Relaxed structures from a DFT study of interstitial N at the metastable form of the coincidence interface of Al-terminated θ-CuAl2(001) with Ta-terminated WC-type TaN(0001)

They can include metastable forms and reference structures, such as a clean host or a free molecule. Learned potentials proposed many of the starting structures, and made any amorphous part.

A periodic cell (Al62Cu31N46Ta60), relaxed in r2SCAN with the first 48 atoms held:
199
Lattice="6.0007 6.0007 0 -12.0015 6.0007 0 -0.606 -0.1212 23.9864" pbc="T T T"
Cu -1.66 2.664 0.039
Cu 0.031 4.351 0.043
Al -8.391 5.079 0.221
Al -3.814 6.517 0.208
Al -0.982 6.486 0.233
Al 1.763 6.913 0.218
Al -7.09 9.76 0.18
Al -3.794 3.675 0.252
Al -6.525 7.131 0.318
Al -4.448 9.22 0.32
Al 0.665 2.027 0.424
Al 2.387 4.179 0.419
Al 4.504 6.298 0.414
Al -0.2 8.895 1.339
N -9.244 5.205 20.308
N -4.458 6.418 20.344
N -7.236 7.208 20.335
N -5.248 9.198 20.336
N -0.849 2.811 20.407
N -3.647 3.6 20.357
N -6.449 4.395 20.377
N 1.171 4.793 20.398
N -1.64 5.608 20.356
N -12.043 5.995 20.354
N 3.167 6.791 20.399
N 0.359 7.603 20.383
N -10.034 8.004 20.353
N -2.434 8.411 20.378
N -8.046 10.007 20.364
Ta -4.007 1.992 21.831
Ta -2.058 4.021 21.84
Ta -4.83 4.807 21.794
Ta -7.667 5.622 21.779
Ta -0.032 5.969 21.827
Ta -10.415 6.375 21.762
Ta -2.847 6.792 21.793
Ta -8.406 8.381 21.798
Ta -3.663 9.628 21.781
Ta -6.42 10.367 21.802
Ta -1.217 1.165 21.878
Ta 0.796 3.179 21.876
Ta 2.786 5.175 21.927
Ta -5.641 7.603 21.858
Ta -0.816 8.777 21.917
Cu -6.507 4.689 23.848
Cu -2.725 8.471 23.845
Cu -11.469 5.581 23.948
Cu -9.609 7.434 23.943
Cu -2.892 2.084 1.945
Cu -8.306 8.522 1.935
Cu -5.818 10.979 1.95
Cu -5.389 5.409 2.043
Cu 0.577 5.591 1.971
Cu -2.683 8.179 2.067
Al -1.424 4.101 2.467
Al -9.729 6.406 2.52
Al -0.613 1.27 2.995
Al 1.393 3.308 2.963
Al -7.767 4.492 3.207
Al -6.562 7.35 3.247
Al 4.291 4.398 3.309
Al -3.327 6.111 3.323
Al -4.628 9.271 3.29
Al -4.639 3.326 3.37
Al 2.447 6.26 3.356
Al -0.592 7.371 3.392
Cu -2.577 2.402 4.277
Cu 0.353 5.331 4.329
Cu -8.688 8.246 4.272
Cu -5.602 11.34 4.341
Cu -5.616 5.383 4.39
Cu -2.609 8.376 4.429
Al -0.547 3.325 5.343
Al 2.33 4.317 5.442
Al 4.341 6.346 5.488
Al -10.66 7.292 5.464
Al -6.596 9.297 5.524
Al -6.609 3.402 5.6
Al -3.563 4.5 5.615
Al -7.716 6.262 5.561
Al -4.645 7.466 5.567
Al 1.333 7.48 5.585
Al -3.626 10.408 5.609
Al -1.692 6.38 5.687
Cu -2.583 2.479 6.648
Cu 0.375 5.412 6.725
Cu -8.672 8.262 6.692
Cu -5.635 5.49 6.755
Cu -2.578 8.444 6.885
Cu -5.733 11.425 6.916
Al 3.914 4.495 7.52
Al -0.317 1.873 7.601
Al -1.694 4.573 7.912
Al -6.478 7.664 7.897
Al -0.476 7.677 7.88
Al -4.489 3.547 8.037
Al 2.238 6.566 8.04
Al -7.508 4.427 8.125
Al -3.595 6.601 8.128
Al -9.815 6.618 8.196
Al -4.175 9.665 8.224
Al 1.431 3.651 8.303
N -9.082 5.054 8.924
Cu -2.435 2.454 9
Cu 4.614 6.234 9.042
Cu -6.337 9.998 9.007
Cu -5.596 5.595 9.075
Cu 0.142 5.721 9.126
Cu -8.464 8.531 9.145
Al -7.084 7.1 10.729
Al -0.791 2.655 10.806
Al -3.651 3.569 10.821
Al -9.246 5.188 10.797
Al -1.621 5.529 10.809
Al 0.361 7.54 10.802
Al -10.138 7.887 10.812
Al -7.925 10.254 10.842
Al -6.464 4.344 10.878
Al 1.294 4.64 10.882
Cu -11.859 5.878 10.941
Al -4.364 6.457 10.876
Al 3.095 6.829 10.879
Al -2.428 8.359 10.86
Al -5.184 9.18 10.913
Ta -1.219 1.151 13.141
Ta -4.024 1.961 13.115
Ta 0.774 3.16 13.114
Ta -2.014 3.953 13.1
Ta -4.808 4.768 13.122
Ta 2.776 5.172 13.125
Ta -7.621 5.581 13.084
Ta -0.019 5.957 13.139
Ta -10.407 6.364 13.115
Ta -2.803 6.763 13.122
Ta -5.612 7.577 13.104
Ta -8.412 8.382 13.08
Ta -0.807 8.762 13.116
Ta -3.599 9.575 13.126
Ta -6.407 10.37 13.161
N -0.833 2.776 14.587
N -3.628 3.576 14.583
N -6.426 4.384 14.572
N 1.17 4.776 14.596
N -9.227 5.184 14.578
N -1.625 5.578 14.585
N -12.025 5.984 14.587
N -4.424 6.384 14.581
N 3.167 6.781 14.594
N -7.231 7.194 14.561
N 0.366 7.577 14.591
N -10.026 7.989 14.569
N -2.42 8.379 14.581
N -5.217 9.186 14.586
N -8.034 9.986 14.582
Ta -1.23 1.184 16.03
Ta -4.029 1.98 16.03
Ta 0.771 3.182 16.028
Ta -2.028 3.98 16.024
Ta -4.825 4.781 16.017
Ta 2.77 5.182 16.034
Ta -7.625 5.586 16.004
Ta -0.027 5.98 16.031
Ta -10.427 6.387 16.013
Ta -2.825 6.781 16.022
Ta -5.625 7.585 16.011
Ta -8.428 8.386 16.007
Ta -0.824 8.783 16.023
Ta -3.622 9.583 16.016
Ta -6.427 10.385 16.023
N -0.835 2.791 17.487
N -3.633 3.588 17.477
N -6.433 4.388 17.468
N 1.167 4.789 17.49
N -9.231 5.192 17.456
N -1.632 5.589 17.479
N -12.038 5.995 17.471
N -4.434 6.391 17.467
N 3.166 6.79 17.49
N -7.233 7.193 17.457
N 0.367 7.59 17.485
N -10.036 7.997 17.466
N -2.427 8.391 17.473
N -5.232 9.19 17.463
N -8.038 9.994 17.473
Ta -1.235 1.195 18.947
Ta -4.035 1.99 18.939
Ta 0.764 3.194 18.946
Ta -2.034 3.992 18.934
Ta -4.836 4.792 18.919
Ta 2.766 5.194 18.95
Ta -7.632 5.592 18.903
Ta -0.031 5.993 18.939
Ta -10.437 6.396 18.903
Ta -2.833 6.795 18.92
Ta -5.635 7.594 18.913
Ta -8.435 8.396 18.913
Ta -0.832 8.793 18.942
Ta -3.631 9.593 18.907
Ta -6.436 10.395 18.917

A periodic cell (Al62Cu31N45Ta60), relaxed in r2SCAN with the first 48 atoms held:
198
Lattice="6.0007 6.0007 0 -12.0015 6.0007 0 -0.606 -0.1212 23.9864" pbc="T T T"
Cu -1.66 2.664 0.039
Cu 0.031 4.351 0.043
Al -8.391 5.079 0.221
Al -3.814 6.517 0.208
Al -0.982 6.486 0.233
Al 1.763 6.913 0.218
Al -7.09 9.76 0.18
Al -3.794 3.675 0.252
Al -6.525 7.131 0.318
Al -4.448 9.22 0.32
Al 0.665 2.027 0.424
Al 2.387 4.179 0.419
Al 4.504 6.298 0.414
Al -0.2 8.895 1.339
N -9.244 5.205 20.308
N -4.458 6.418 20.344
N -7.236 7.208 20.335
N -5.248 9.198 20.336
N -0.849 2.811 20.407
N -3.647 3.6 20.357
N -6.449 4.395 20.377
N 1.171 4.793 20.398
N -1.64 5.608 20.356
N -12.043 5.995 20.354
N 3.167 6.791 20.399
N 0.359 7.603 20.383
N -10.034 8.004 20.353
N -2.434 8.411 20.378
N -8.046 10.007 20.364
Ta -4.007 1.992 21.831
Ta -2.058 4.021 21.84
Ta -4.83 4.807 21.794
Ta -7.667 5.622 21.779
Ta -0.032 5.969 21.827
Ta -10.415 6.375 21.762
Ta -2.847 6.792 21.793
Ta -8.406 8.381 21.798
Ta -3.663 9.628 21.781
Ta -6.42 10.367 21.802
Ta -1.217 1.165 21.878
Ta 0.796 3.179 21.876
Ta 2.786 5.175 21.927
Ta -5.641 7.603 21.858
Ta -0.816 8.777 21.917
Cu -6.507 4.689 23.848
Cu -2.725 8.471 23.845
Cu -11.469 5.581 23.948
Cu -9.609 7.434 23.943
Cu -2.88 2.076 1.946
Cu -8.292 8.527 1.94
Cu -5.379 5.415 2.045
Cu 0.591 5.588 1.974
Cu -5.804 10.974 1.961
Cu -2.67 8.181 2.081
Al -1.397 4.077 2.464
Al -9.718 6.409 2.513
Al -0.598 1.256 3.013
Al 1.41 3.302 2.981
Al -7.748 4.493 3.216
Al -3.31 6.109 3.331
Al -6.541 7.354 3.254
Al -4.592 9.289 3.31
Al -7.673 10.388 3.338
Al -4.612 3.333 3.356
Al 2.476 6.247 3.357
Al -0.57 7.38 3.402
Cu -2.557 2.395 4.281
Cu 0.377 5.327 4.329
Cu -8.665 8.234 4.28
Cu -5.602 5.384 4.394
Cu -5.556 11.338 4.375
Cu -2.587 8.387 4.457
Al -0.533 3.33 5.365
Al 2.371 4.346 5.458
Al 4.394 6.35 5.517
Al -10.659 7.327 5.466
Al -6.551 9.302 5.541
Al -6.571 3.379 5.599
Al -3.529 4.485 5.607
Al -7.69 6.261 5.616
Al -4.624 7.462 5.581
Al 1.363 7.47 5.579
Al -1.667 6.371 5.689
Al -3.583 10.411 5.705
Cu -2.559 2.465 6.655
Cu 0.398 5.404 6.725
Cu -5.588 5.464 6.747
Cu -8.662 8.301 6.678
Cu -2.556 8.406 6.925
Cu -5.645 11.434 6.981
Al 3.978 4.493 7.534
Al -0.273 1.857 7.637
Al -1.65 4.543 7.919
Al -0.417 7.646 7.854
Al -6.44 7.686 7.871
Al -4.465 3.561 8.045
Al 2.277 6.538 8.024
Al -7.486 4.37 8.11
Al -9.589 6.444 8.11
Al -3.574 6.513 8.114
Al 1.478 3.654 8.29
Al -4.056 9.631 8.361
Cu -2.433 2.446 9.005
Cu -6.265 10.03 9.015
Cu -5.637 5.621 9.058
Cu 0.178 5.711 9.128
Cu 4.611 6.238 9.069
Cu -8.439 8.492 9.126
Al -7.113 7.084 10.713
Al -0.777 2.629 10.796
Al -3.659 3.563 10.817
Al -6.501 4.347 10.84
Al -9.278 5.185 10.799
Al -1.623 5.526 10.784
Al 0.343 7.546 10.791
Al -10.111 7.854 10.789
Al -2.453 8.418 10.824
Al -7.921 10.238 10.829
Al 1.297 4.615 10.881
Cu -11.849 5.865 10.946
Al -4.377 6.455 10.855
Al 3.069 6.82 10.875
Al -5.185 9.19 10.93
Ta -1.225 1.149 13.137
Ta -4.032 1.96 13.11
Ta 0.769 3.156 13.109
Ta -2.02 3.952 13.09
Ta -4.819 4.77 13.108
Ta 2.772 5.167 13.12
Ta -7.632 5.58 13.08
Ta -0.025 5.957 13.13
Ta -10.414 6.367 13.126
Ta -2.808 6.767 13.105
Ta -5.621 7.576 13.096
Ta -8.42 8.378 13.077
Ta -0.819 8.767 13.1
Ta -3.608 9.576 13.143
Ta -6.414 10.368 13.162
N -0.839 2.776 14.582
N -3.634 3.578 14.574
N -6.434 4.384 14.566
N 1.164 4.774 14.591
N -9.233 5.186 14.583
N -1.632 5.579 14.575
N -12.032 5.983 14.591
N -4.429 6.383 14.572
N 3.162 6.781 14.59
N -7.237 7.191 14.558
N 0.359 7.578 14.582
N -10.031 7.989 14.571
N -2.424 8.377 14.577
N -5.226 9.184 14.59
N -8.039 9.985 14.582
Ta -1.235 1.184 16.028
Ta -4.034 1.981 16.024
Ta 0.766 3.183 16.026
Ta -2.033 3.981 16.018
Ta -4.83 4.781 16.01
Ta 2.765 5.183 16.031
Ta -7.629 5.585 16.003
Ta -0.032 5.98 16.025
Ta -10.432 6.387 16.016
Ta -2.829 6.78 16.015
Ta -5.63 7.583 16.009
Ta -8.433 8.385 16.006
Ta -0.828 8.782 16.018
Ta -3.626 9.582 16.018
Ta -6.432 10.384 16.024
N -0.838 2.791 17.484
N -3.636 3.588 17.473
N -6.435 4.387 17.465
N 1.163 4.789 17.487
N -9.233 5.192 17.456
N -1.635 5.589 17.475
N -12.042 5.995 17.471
N -4.436 6.39 17.463
N 3.163 6.79 17.487
N -7.235 7.192 17.456
N 0.364 7.59 17.48
N -10.039 7.997 17.466
N -2.429 8.389 17.47
N -5.236 9.189 17.463
N -8.042 9.994 17.472
Ta -1.238 1.195 18.946
Ta -4.037 1.99 18.937
Ta 0.762 3.194 18.945
Ta -2.036 3.992 18.931
Ta -4.837 4.791 18.917
Ta 2.764 5.194 18.949
Ta -7.633 5.591 18.903
Ta -0.033 5.993 18.937
Ta -10.438 6.396 18.903
Ta -2.834 6.794 18.918
Ta -5.636 7.594 18.912
Ta -8.436 8.396 18.912
Ta -0.834 8.793 18.941
Ta -3.632 9.592 18.907
Ta -6.438 10.395 18.917

A periodic cell (Al62Cu31N45Ta60), relaxed in r2SCAN with the first 48 atoms held:
198
Lattice="6.0007 6.0007 0 -12.0015 6.0007 0 -0.606 -0.1212 23.9864" pbc="T T T"
Cu -1.66 2.664 0.039
Cu 0.031 4.351 0.043
Al -8.391 5.079 0.221
Al -3.814 6.517 0.208
Al -0.982 6.486 0.233
Al 1.763 6.913 0.218
Al -7.09 9.76 0.18
Al -3.794 3.675 0.252
Al -6.525 7.131 0.318
Al -4.448 9.22 0.32
Al 0.665 2.027 0.424
Al 2.387 4.179 0.419
Al 4.504 6.298 0.414
Al -0.2 8.895 1.339
N -9.244 5.205 20.308
N -4.458 6.418 20.344
N -7.236 7.208 20.335
N -5.248 9.198 20.336
N -0.849 2.811 20.407
N -3.647 3.6 20.357
N -6.449 4.395 20.377
N 1.171 4.793 20.398
N -1.64 5.608 20.356
N -12.043 5.995 20.354
N 3.167 6.791 20.399
N 0.359 7.603 20.383
N -10.034 8.004 20.353
N -2.434 8.411 20.378
N -8.046 10.007 20.364
Ta -4.007 1.992 21.831
Ta -2.058 4.021 21.84
Ta -4.83 4.807 21.794
Ta -7.667 5.622 21.779
Ta -0.032 5.969 21.827
Ta -10.415 6.375 21.762
Ta -2.847 6.792 21.793
Ta -8.406 8.381 21.798
Ta -3.663 9.628 21.781
Ta -6.42 10.367 21.802
Ta -1.217 1.165 21.878
Ta 0.796 3.179 21.876
Ta 2.786 5.175 21.927
Ta -5.641 7.603 21.858
Ta -0.816 8.777 21.917
Cu -6.507 4.689 23.848
Cu -2.725 8.471 23.845
Cu -11.469 5.581 23.948
Cu -9.609 7.434 23.943
Cu -5.788 10.899 1.935
Cu -2.832 2.006 1.964
Cu -5.294 5.332 2.046
Cu 0.642 5.533 1.981
Cu -8.251 8.462 1.956
Cu -2.606 8.039 2.062
Al -1.309 3.976 2.453
Al -9.689 6.339 2.542
Al -0.561 1.182 3.008
Al 1.468 3.233 3.027
Al -7.715 4.39 3.215
Al -4.545 9.186 3.244
Al -3.227 5.969 3.333
Al -6.501 7.247 3.257
Al -7.665 10.331 3.335
Al -4.544 3.22 3.36
Al 2.497 6.178 3.397
Al -0.507 7.292 3.401
Cu -2.48 2.285 4.325
Cu 0.403 5.188 4.341
Cu -8.619 8.131 4.308
Cu -5.496 11.261 4.291
Cu -5.553 5.247 4.39
Cu -2.555 8.248 4.448
Al -0.44 3.162 5.527
Al 4.437 6.198 5.542
Al -10.622 7.236 5.53
Al -4.587 7.283 5.519
Al -6.582 9.161 5.477
Al -6.543 3.218 5.58
Al 2.443 4.221 5.588
Al -3.425 4.306 5.628
Al -7.639 6.124 5.601
Al 1.392 7.313 5.639
Al -3.513 10.277 5.608
Al -1.631 6.243 5.698
Cu -2.475 2.217 6.703
Cu -5.482 5.251 6.743
Cu -8.636 8.165 6.737
Cu -5.592 11.237 6.724
Cu 0.432 5.23 6.751
Cu -2.618 8.311 6.971
Al -5.02 8.937 7.622
Al -7.727 10.274 7.806
Al -4.479 3.217 7.912
Al -0.486 7.42 7.865
Al -7.287 4.197 8.037
Al -1.562 4.24 7.974
Al -9.539 6.144 8.034
Al -3.461 6.272 8.027
Al -0.434 1.181 8.144
Al 2.39 6.227 8.064
Al -6.73 7.025 8.056
Al 1.373 3.307 8.154
Cu -2.517 2.227 9.032
Cu -5.303 5.166 9.138
Cu 0.166 5.523 9.134
Cu -3.349 9.729 9.073
Cu -5.621 10.879 9.096
Cu -8.548 8.298 9.169
Al -7.823 10.134 10.715
Al -0.882 2.824 10.783
Al -3.705 3.584 10.752
Al -1.648 5.559 10.801
Al -4.384 6.476 10.845
Al -7.139 7.081 10.779
Al 0.369 7.502 10.76
Al -10.275 7.887 10.797
Al -5.158 9.177 10.825
Al -6.67 4.347 10.851
Al 1.39 4.607 10.864
Al -9.398 5.322 10.868
Al 3.196 6.761 10.866
Al -2.406 8.336 10.86
Cu -0.169 0.2 10.98
Ta -4.048 1.983 13.091
Ta 0.758 3.191 13.107
Ta -2.044 3.99 13.085
Ta -4.84 4.786 13.106
Ta 2.783 5.191 13.105
Ta -7.643 5.602 13.088
Ta -0.027 5.976 13.128
Ta -10.434 6.404 13.138
Ta -2.825 6.782 13.116
Ta -5.631 7.599 13.082
Ta -8.436 8.409 13.075
Ta -0.827 8.779 13.101
Ta -3.62 9.596 13.143
Ta -6.416 10.399 13.111
Ta -1.243 1.206 13.157
N -0.85 2.811 14.591
N -3.651 3.598 14.569
N -6.446 4.399 14.566
N 1.167 4.796 14.583
N -9.243 5.206 14.582
N -1.638 5.599 14.578
N -12.049 6.007 14.584
N -4.444 6.402 14.568
N 3.151 6.8 14.588
N -7.246 7.214 14.554
N 0.355 7.59 14.58
N -10.039 8.015 14.573
N -2.433 8.393 14.578
N -5.237 9.207 14.572
N -8.037 10.002 14.567
Ta -1.242 1.201 16.031
Ta -4.041 1.996 16.02
Ta 0.761 3.201 16.025
Ta -2.041 3.998 16.018
Ta -4.839 4.796 16.008
Ta 2.762 5.199 16.026
Ta -7.637 5.6 16.003
Ta -0.036 5.995 16.023
Ta -10.44 6.403 16.015
Ta -2.837 6.795 16.016
Ta -5.638 7.599 16.003
Ta -8.437 8.402 16.003
Ta -0.836 8.796 16.017
Ta -3.635 9.598 16.012
Ta -6.438 10.401 16.012
N -0.842 2.803 17.485
N -3.642 3.598 17.472
N -6.441 4.397 17.464
N 1.161 4.801 17.486
N -9.239 5.202 17.454
N -1.639 5.6 17.474
N -12.047 6.005 17.469
N -4.443 6.401 17.461
N 3.158 6.801 17.486
N -7.24 7.203 17.453
N 0.36 7.601 17.479
N -10.043 8.009 17.465
N -2.435 8.4 17.468
N -5.242 9.201 17.458
N -8.044 10.005 17.467
Ta -1.24 1.201 18.946
Ta -4.039 1.996 18.936
Ta 0.76 3.2 18.944
Ta -2.039 3.998 18.931
Ta -4.84 4.797 18.917
Ta 2.762 5.199 18.947
Ta -7.636 5.597 18.902
Ta -0.035 5.999 18.936
Ta -10.441 6.402 18.902
Ta -2.837 6.8 18.918
Ta -5.639 7.599 18.91
Ta -8.438 8.402 18.911
Ta -0.836 8.798 18.94
Ta -3.635 9.598 18.904
Ta -6.441 10.4 18.914
